## Al3 Ta5 in Fmmm, neutral boron interstitial, cell size N_atoms = 32
SCAN results
electronic DOS in a window of about ±0.4 eV centered on the Fermi energy: 0.474 states/eV per atom

## TaMn2Ga in Fm-3m, neutral H interstitial, 32-atom cell
GGA-PBEsol results
electronic DOS in a window of about ±0.4 eV centered on the Fermi energy: 0.763 states/eV per atom
electron spin polarization in an energy window around EF: -70.65 %
net spin magnetisation per cell: 14.68 μ_B
maximum spin magnetic moment on a single atom: 1.166 μ_B

## C3 N3 P2 Ti8 in P-3m1
HSE12s results
electronic DOS in a window of about ±0.4 eV centered on the Fermi energy: 0.244 states/eV per atom

## cubic perovskite BaMoO3, tin substituting for molybdenum, 1 in every 8 substituted
r²SCAN results
electronic DOS in a window of about ±0.4 eV centered on the Fermi energy: 0.370 states/eV per atom